DFT results

Be-doped GaP (10^19 cm⁻³) grown at 1000 °C with an anion share of 0.58 by our DFT code (r²SCAN) -> common logarithm of the number of holes per cubic centimeter 19.00, acceptor energy level 0.0392 eV, supersaturation expressed as a chemical potential difference -0.585 eV
Nb-doped WS₂ (10^20.46 cm⁻³) grown at 1100 °C with an anion share of 0.85 by HSE06 defect energies with mass action -> common logarithm of the number of holes per cubic centimeter 20.46, supersaturation expressed as a chemical potential difference -0.160 eV
CdTe, doped with 10^17.8 cm⁻³ As, grown at 420 °C with anion share 0.2 by our DFT code (r²SCAN) -> common logarithm of the number of holes per cubic centimeter 17.67, acceptor energy level 0.0518 eV, log₁₀ of the solubility C_sol in cm⁻³ 18.84, supersaturation expressed as a chemical potential difference -0.282 eV
30% SnS-alloyed SnSe:Na (N_Na = 10^18.3 cm⁻³, T_growth = 300 °C, anion share = 1) by our DFT code (r²SCAN) -> common logarithm of the number of holes per cubic centimeter 19.39, acceptor energy level 0.00115 eV, supersaturation expressed as a chemical potential difference -0.288 eV
SnS, doped with 10^17 cm⁻³ Ga, grown at 400 °C with anion share 1 by VASP (PBEsol) -> common logarithm of the number of holes per cubic centimeter 19.38, log₁₀ of the solubility C_sol in cm⁻³ 15.11, supersaturation expressed as a chemical potential difference 0.253 eV
aluminum-doped 4H-SiC with a doping concentration of 10^20.2 cm⁻³, grown at 1800 °C and anion share 0.8 by VASP (PBEsol with hybrid band edges) -> common logarithm of the number of holes per cubic centimeter 17.50, supersaturation expressed as a chemical potential difference 0.281 eV
sample of CdTe grown at 1000 °C (anion share 1) with 10^20.7 Li and 10^20.5 S dopant atoms per cubic centimeter by VASP (PBEsol) -> common logarithm of the number of holes per cubic centimeter 20.10, compensating charge density (log10 of the value in cm⁻³) 20, log₁₀ of the solubility C_sol in cm⁻³ 20.57, supersaturation expressed as a chemical potential difference 0.0175 eV
Si:Ga ([Ga] = 10^19.55 cm⁻³) grown at 1200 °C by VASP (PBEsol with hybrid band edges) -> common logarithm of the number of holes per cubic centimeter 19.55, acceptor energy level 0.0431 eV, log₁₀ of the solubility C_sol in cm⁻³ 20.04, supersaturation expressed as a chemical potential difference -0.263 eV
GaSb, doped with 10^20.7 cm⁻³ Be, grown at 700 °C with anion share 0.79 by VASP (PBEsol with hybrid band edges) -> common logarithm of the number of holes per cubic centimeter 20.62, acceptor energy level 0.0101 eV, log₁₀ of the solubility C_sol in cm⁻³ 20.04
Ge:Ga ([Ga] = 10^19.8 cm⁻³) grown at 900 °C by VASP (PBEsol with hybrid band edges) -> common logarithm of the number of holes per cubic centimeter 19.80, compensating charge density (log10 of the value in cm⁻³) 12.52, log₁₀ of the solubility C_sol in cm⁻³ 20.67
GaAs with 35% AlAs, doped with 10^18.1 cm⁻³ Be, grown at 600 °C with anion share 0.42 by VASP (PBEsol with hybrid band edges) -> common logarithm of the number of holes per cubic centimeter 17.97, acceptor energy level 0.0373 eV, compensating charge density (log10 of the value in cm⁻³) 14.12, supersaturation expressed as a chemical potential difference -0.231 eV
ZnTe, doped with 10^18.85 cm⁻³ P, grown at 1000 °C with anion share 0.7 by our DFT code (r²SCAN) -> common logarithm of the number of holes per cubic centimeter 19.12, acceptor energy level 0.0447 eV, compensating charge density (log10 of the value in cm⁻³) 12.08, supersaturation expressed as a chemical potential difference -0.486 eV
Be-doped BAs (10^19.3 cm⁻³) grown at 900 °C with an anion share of 1 by VASP (PBEsol with hybrid band edges) -> common logarithm of the number of holes per cubic centimeter 19.30, acceptor energy level 0.0474 eV, supersaturation expressed as a chemical potential difference 0.0375 eV
GaSb doped to 10^19.38 cm⁻³ with zinc, grown at 600 °C in 10^−1 bar of hydrogen with the anion chemical potential a fraction 0.6 of the way from the anion-poor to the anion-rich limit, and subsequently annealed at 400 °C by our DFT code (r²SCAN) -> common logarithm of the number of holes per cubic centimeter 19.38, acceptor energy level 0.0106 eV, compensating charge density (log10 of the value in cm⁻³) 12.21, supersaturation expressed as a chemical potential difference -0.720 eV
GaP, doped with 10^17 cm⁻³ Zn, grown at 900 °C with anion share 0.6 by VASP (PBEsol with hybrid band edges) -> common logarithm of the number of holes per cubic centimeter 16.97, acceptor energy level 0.0451 eV, compensating charge density (log10 of the value in cm⁻³) 14.15, supersaturation expressed as a chemical potential difference -1.10 eV
SnS–SnSe alloy (50% SnSe) with Na and Cl doping concentrations of 10^17 and 10^16.3 cm⁻³, respectively, grown at 450 °C with anion share 1 by VASP (PBEsol with hybrid band edges) -> common logarithm of the number of holes per cubic centimeter 18.97, compensating charge density (log10 of the value in cm⁻³) 16.3, log₁₀ of the solubility C_sol in cm⁻³ 19.83, supersaturation expressed as a chemical potential difference -0.144 eV
sample of ZnTe grown at 1000 °C (anion share 0.2) with 10^17.26 Cu and 10^17.5 S dopant atoms per cubic centimeter by VASP (PBEsol) -> common logarithm of the number of holes per cubic centimeter 18.45, compensating charge density (log10 of the value in cm⁻³) 14.46, log₁₀ of the solubility C_sol in cm⁻³ 19.64, supersaturation expressed as a chemical potential difference -0.825 eV
GaAs, doped with 10^19.72 cm⁻³ Be, grown at 750 °C with anion share 0.7 by VASP (PBEsol with hybrid band edges) -> common logarithm of the number of holes per cubic centimeter 19.72, compensating charge density (log10 of the value in cm⁻³) 17.51, supersaturation expressed as a chemical potential difference -0.168 eV
ZnTe with 20% CdTe, doped with 10^19.33 cm⁻³ P, grown at 800 °C with anion share 0.65 by VASP (PBEsol with hybrid band edges) -> common logarithm of the number of holes per cubic centimeter 19.33, acceptor energy level 0.0457 eV, compensating charge density (log10 of the value in cm⁻³) 17.18, supersaturation expressed as a chemical potential difference 0.427 eV
Li-doped SnSe (10^19.6 cm⁻³) grown at 700 °C with an anion share of 1 by VASP (PBEsol with hybrid band edges) -> common logarithm of the number of holes per cubic centimeter 19.86, acceptor energy level 0.00087 eV, supersaturation expressed as a chemical potential difference -0.221 eV
5% GaP-alloyed GaAs:Be (N_Be = 10^16.87 cm⁻³, T_growth = 720 °C, anion share = 0.4) by HSE (33% exact exchange) defect energies in mass action -> common logarithm of the number of holes per cubic centimeter 16.85
MoS2, doped with 10^18.35 cm⁻³ As, grown at 675 °C with anion share 1 by VASP (PBEsol with hybrid band edges) -> common logarithm of the number of holes per cubic centimeter 17.15, acceptor energy level 0.196 eV, supersaturation expressed as a chemical potential difference 1.34 eV
Tl-doped SnS (10^18.72 cm⁻³) grown at 400 °C with an anion share of 1 by VASP (PBEsol with hybrid band edges) -> common logarithm of the number of holes per cubic centimeter 18.98, supersaturation expressed as a chemical potential difference -0.418 eV
gallium-doped Ge–42% Si alloy grown at 900 °C with a dopant concentration of 10^19.3 cm⁻³ by VASP (PBEsol with hybrid band edges) -> common logarithm of the number of holes per cubic centimeter 19.30, log₁₀ of the solubility C_sol in cm⁻³ 20.33, supersaturation expressed as a chemical potential difference -0.509 eV
Cd-doped GaSe (10^17.23 cm⁻³) grown at 700 °C with an anion share of 1 by our DFT code (r²SCAN) -> common logarithm of the number of holes per cubic centimeter 16.91, acceptor energy level 0.124 eV, compensating charge density (log10 of the value in cm⁻³) 12.52, supersaturation expressed as a chemical potential difference -0.0129 eV
diamond (C), doped with 10^19 cm⁻³ B, grown at 1700 °C by VASP (PBEsol with hybrid band edges) -> common logarithm of the number of holes per cubic centimeter 16.64, acceptor energy level 0.382 eV, supersaturation expressed as a chemical potential difference -0.515 eV
CuInSe₂:Na (N_Na = 10^15 cm⁻³, T_growth = 350 °C, anion share = 1, Cu share = 0.75) by our DFT code (r²SCAN) -> common logarithm of the number of holes per cubic centimeter 21.08, compensating charge density (log10 of the value in cm⁻³) 18.34, supersaturation expressed as a chemical potential difference -0.323 eV
WSe2, doped with 10^20.7 cm⁻³ Ta, grown at 400 °C with anion share 0 by our DFT code (r²SCAN) -> common logarithm of the number of holes per cubic centimeter 20.70, acceptor energy level 0.0911 eV, supersaturation expressed as a chemical potential difference 0.159 eV
sample of ZnTe grown at 770 °C (anion share 0.96) with 10^16.3 Li and 10^20.7 S dopant atoms per cubic centimeter by VASP (PBEsol) -> common logarithm of the number of holes per cubic centimeter 18.93, compensating charge density (log10 of the value in cm⁻³) 12.89, supersaturation expressed as a chemical potential difference 0.0545 eV
20% AlSb-alloyed GaSb:Zn (N_Zn = 10^20.6 cm⁻³, T_growth = 700 °C, anion share = 0.8) by VASP (PBEsol with hybrid band edges) -> common logarithm of the number of holes per cubic centimeter 20.49, compensating charge density (log10 of the value in cm⁻³) 19.59, supersaturation expressed as a chemical potential difference 0.110 eV
AlSb doped to 10^18.2 cm⁻³ with zinc, grown at 500 °C in 10^−1 bar of hydrogen with the anion chemical potential a fraction 0.6 of the way from the anion-poor to the anion-rich limit, and subsequently annealed at 400 °C by VASP (PBEsol with hybrid band edges) -> common logarithm of the number of holes per cubic centimeter 18.08, compensating charge density (log10 of the value in cm⁻³) 14.38, supersaturation expressed as a chemical potential difference -0.275 eV
sample of CuI grown at 350 °C (anion share 1) with 10^15.1 Zn and 10^15 Cd dopant atoms per cubic centimeter by HSE (33% exact exchange) defect energies in mass action -> common logarithm of the number of holes per cubic centimeter 20.75